Computed values

4H-carborundum, vanadium substituting for silicon complexed with a missing carbon atom, on the hexagonal site of C and the hexagonal site of Si, net spin 1 μB at charge +2 and 2 μB at charge +1, in a metastable form at charge +2 | HSE06 + one-dimensional multiphonon theory (remark: such values missed their lab check badly, and real capture can be far faster) | hole capture cross-section σ_p at 300 K via direct multiphonon emission, defect charge q = +1 before capture: 4e-18 cm² | hole capture cross-section σ_p at 150 K via direct multiphonon emission, defect charge q = +1 before capture: 7.2e-19 cm² | hole capture cross-section σ_p at 450 K via direct multiphonon emission, defect charge q = +1 before capture: 8.4e-18 cm² | direct multiphonon hole capture coefficient at 300 K for the defect in charge state +1: 3.6e-11 cm³/s | apparent activation energy E_σ for hole capture at charge +1, from the cross-section near 300 K: 0.05 eV
beta-Ga2O3 (space group C2/m), S on O's site next to a vacancy of Ga, on the Ga site with 4 O neighbours at a mean 1.84 Å and the O site with 3 Ga neighbours at a mean 1.91 Å, net spin 1 μB at charge -2 and 0 μB at charge -3 | r2SCAN + one-dimensional multiphonon theory with HSE06 coupling (remark: one charge is never the lowest (negative U); the host also self-traps holes; from an extrapolated curve; other routes probably dominate; such values missed their lab check badly, and real capture can be far faster) | hole capture cross-section σ_p at 300 K via direct multiphonon emission, defect charge q = -3 before capture: 2.2e-18 cm²